First-principles data

H2 adsorbed on dried amorphous SiO2, with strained, exposed Si and 1.4 free OH per nm², coverage 0.69 per nm², intact | rev-vdW-DF2//r2SCAN+rVV10 (remark: the same calculation in r2SCAN+rVV10 missed its lab check; one small patch, and a learned potential made the glass; the surface is metastable, as it has a lower form) | adsorption energy (negative if bound): -0.08 eV
amorphous phase of InGaZnO₄ (270 K/ps quench), O atom (bonded to 2 In and 1 Ga; 2.75 Å from the defect) at interstitial H (charge -1; as H on metal; nearest metals Ga at 1.7 Å, In at 2.0 Å, In at 2.7 Å, Ga at 3.1 Å and Ga at 3.1 Å) | LAK on r2SCAN geometries (remark: such values missed their lab check; a learned potential made the glass; usually not the lowest form at this charge) | quadrupole coupling C_Q of ¹⁷O: 4.58 MHz